First-principles data

Ti₅Si₃(10-11)/Si(001) contact with Al dopant atoms on interfacial Si sites, 1.69×10¹⁴ per cm² | r2SCAN meta-GGA (remark: another sort of site lies lower; a nearly equal site gives another shift; an idealized interface; this method failed its lab check) | electron barrier 0.50 eV | hole barrier 0.28 eV
P-3m1 tantalum hemicarbide (0001) deposited on Fm-3m rubidium sulfide (111) | r²SCAN+rVV10 with HSE06 band edges (remark: this method failed a lab check: a barrier's change between two metals on one substrate) | electron barrier 2.45 eV | hole barrier 0.51 eV
nickel germanide on top of AlGaAs₂(001) | r²SCAN with HSE06 band edges (remark: this method failed a lab check: a barrier's change between two contacts on one III–V crystal; this method failed a lab check: a barrier's change between two nitrides or other such compounds on Si or Ge) | electron barrier 0.88 eV | hole barrier 0.86 eV
nickel(001) on a magnesium carbonate (10−14) (calcite structure) substrate | r²SCAN+rVV10 with HSE06 band edges | electron barrier 2.60 eV
vanadium disilicide on top of O-terminated diamond(110) | r²SCAN with HSE06 band edges (remark: this method failed its lab check) | electron barrier 2.90 eV | hole barrier 2.40 eV
rhodium on top of zinc oxide (000-1) | r²SCAN with HSE06 band edges (remark: this method failed its lab check) | electron barrier 0.23 eV | hole barrier 2.27 eV
Pt2Sn3 on O-terminated diamond(111) | r²SCAN with HSE06 band edges (remark: this method failed its lab check) | electron barrier 4.14 eV | hole barrier 1.16 eV
nickel monoaluminide on top of diamond(110) | r²SCAN with HSE06 band edges (remark: this method failed its lab check) | electron barrier 4.11 eV | hole barrier 1.19 eV
MgAg on top of 4H-SiC(0001) | r²SCAN with HSE06 band edges (remark: this method failed its lab check) | electron barrier 1.45 eV | hole barrier 1.69 eV
amorphous Si₀.₉Ca₀.₁O₁.₉/4H-SiC gate stack | r²SCAN with hybrid band edges (remark: a learned potential made the glass; this method failed a lab check: barrier for electrons) | electron barrier 2.841 eV
Pd₂Ga on top of silicon(111) | r²SCAN with HSE06 band edges (remark: this method failed its lab check) | electron barrier 0.61 eV | hole barrier 0.51 eV
cobalt disilicide on top of silicon(110), with interfacial S | r²SCAN with HSE06 band edges (remark: this method failed its lab check) | electron barrier 0.37 eV | hole barrier 0.75 eV